Calculated properties

When a random O atom in amorphous In-Ga-Zn oxide (In:Ga:Zn = 1:3:6) (defect-free) is calculated with r2SCAN with a full core hole (remark: such values missed their lab check; a learned potential made the glass), the site-averaged O K-edge XANES onset energy (64 sites, 0.25 Mb cross-section criterion, 1 eV broadening, energy scale aligned with the measured ZnO peak) is 532.27 eV, the photon energy at which the O K-edge absorption cross-section rises to 0.25 Mb (lowest of 64 sites, 1 eV broadening, calibrated on the experimental ZnO peak) is 531.07 eV, the maximum O K-edge absorption onset over 64 sites (cross-section threshold 0.25 Mb, 1 eV broadening, calibrated to the measured ZnO peak) is 533.49 eV, the 1σ(E_onset) for O K-edge absorption over 64 sites is 0.44 eV, the onset energy of oxygen K-shell absorption (0.25 Mb crossing, 1 eV spectral broadening, calibrated with the measured ZnO peak, average of the 8 atoms with bonds to 2 Ga and 1 Zn) is 532.61 eV and the onset energy of oxygen K-shell absorption (0.25 Mb crossing, 1 eV spectral broadening, calibrated with the measured ZnO peak, average of the 3 atoms with bonds to 2 Ga and 2 Zn) is 533.10 eV.
We ran r2SCAN with a full core hole on an O atom (neighbours Ga at 1.86 Å (which has 4 O), Ga at 1.93 Å (5 O), In at 2.06 Å (5 O); 3.76 Å from the defect) at an O vacancy (charge 0; the missing O was bonded to 3 Ga; nearest metals Ga at 1.5 Å, Ga at 1.6 Å, Ga at 2.3 Å, In at 3.5 Å and Ga at 3.7 Å) in amorphous ternary oxide containing indium and gallium in a mole ratio of 1 to 5 (broadening = 1 eV, energy calibrated to expt. ZnO peak) (remark: such values missed their lab check; a learned potential made the glass) and found that its O K-edge absorption onset at a cross section of 0.25 Mb is 532.28 eV, its absorption-weighted mean photon energy ⟨E⟩ at the O K edge from 528 to 548 eV is 538.63 eV, its energy of the 1st of 2 peaks in the oxygen K-edge X-ray absorption spectrum is 535.2 eV and its energy of the 2nd of 2 maxima in the oxygen K-edge X-ray absorption spectrum is 541.1 eV.